Simulation summary

With HISS, we obtain for an As vacancy complexed with 2 H near the Al2O3/Ga-terminated GaAs(001) heterointerface (d = 1.7 Å into GaAs, measured from interface 1 (Al2O3 on the upper, cation-terminated (001) face of GaAs)) (remark: one site in one model; one charge is only metastable; the passivant doesn't stay bonded at the defect; the defect moves or rebonds away from this site; includes a wider rearrangement of the stack; its depth differs with its charge; the same calculation in HSE06 missed its lab check) a trap energy ET − EV for the +3/+1 transition, with respect to the GaAs valence band of -0.44 eV and a trap energy ET − EV for the +2/+1 transition, with respect to the GaAs valence band of -1.64 eV.